Calculated properties

crystal  system  theory  remark  gas-phase electronic contribution to the activation free energy at 25 °C [kJ mol⁻¹]  continuum solvation component of the Gibbs free energy barrier at 25 °C [kJ mol⁻¹]  vibrational zero-point term in the activation Gibbs energy at T = 25 °C [kJ mol⁻¹]  thermal enthalpy term in the activation free energy at 25 °C [kJ mol⁻¹]  entropic barrier −TΔS‡ at 25 °C [kJ mol⁻¹]
aqueous cleavage of the Si-C bond of SiF3-C≡CH (a cluster model of a low-k film, as made or after a plasma) by OH⁻  with 3 extra explicit water molecules and 1 M etchant, via an associative route  ωB97M-V/SMD//B3LYP-D4  this method missed its lab check  56.1  32.5  -6.0  -1.8  3.3
F⁻-mediated splitting of Ge(OH)$_3$-OGe(OH)$_3$ (GeO$_2$ model cluster) at its Ge–O bond under aqueous conditions  with 2 extra explicit water molecules and 1 M etchant, via an associative route  ωB97M-V/SMD//B3LYP-D4  this method missed its lab check  64.9  -4.3  -3.5  -1.5  2.1
the aqueous cleavage of the Ge-H bond of GeF3-H by F⁻  3 further explicit waters, etchant at 1 mol/L, associative path  ωB97M-V/SMD//B3LYP-D4  this method missed its lab check; ωB97M-V's barriers for Ge and SiGe are far above those from measured etch rates  165.3  -66.7  -6.8  -4.5  10.6
aqueous-phase Si-N cleavage by HF + HCl in Si(NHSiH$_3$)(OH)$_2$-NHSiH$_3$ (SiN cluster model)  reactants plus 3 explicit H2O, preformed etchant complex conc. 1 M, associative mechanism  ωB97M-V/SMD//B3LYP-D4  this method missed its lab check; ωB97M-V's Si-N barriers are far below those from measured etch rates  45.3  -23.0  -2.6  -2.0  5.2
aqueous H$_2$O$_2$ oxidation of Si–H in Si(SiH$_3$)$_2$(OH)-H with HCl present, a cluster model of Si  multi-step oxidation pathway, 3 extra explicit waters, 1 mol L⁻¹ pre-associated etchant  ωB97M-V/SMD//B3LYP-D4  this method missed its lab check  74.1  -10.6  -6.6  4.0  43.9
Al–P oxidation by H2O2(aq) in AlP modeled as the AlCl2(H2O)-PH2 cluster  3 further explicit waters, etchant at 1 mol/L, multistep oxidation  ωB97M-V/SMD//B3LYP-D4  this method missed its lab check; probably too high, as this functional overestimates saddles with a long O-O bond; the metal has fewer neighbors than in many solids, so may react far more easily than its film; the metal may hold too few waters; ωB97M-V's barriers on metals are below measured ones  62.3  17.8  -0.6  -2.7  6.5
wet-chemical cleavage of Si(OSiH$_3$)$_2$(SiH$_3$)-H at the Si-H bond by OH⁻ together with N(CH$_3$)$_4$⁺ in aqueous medium, as a model of native oxide on Si  reactants plus 3 explicit H2O, preformed etchant complex conc. 1 M, associative mechanism  ωB97M-V/SMD//B3LYP-D4  this method missed its lab check  -22.7  -6.8  2.4  -1.9  61.2
the aqueous cleavage of the Si-Sb bond of SiF3-SbH2 (a cluster model of antimony-doped silicon) by water  3 further explicit waters, in pure water, associative path  ωB97M-V/SMD//B3LYP-D4  this method missed its lab check  3.4  8.4  4.0  2.5  39.3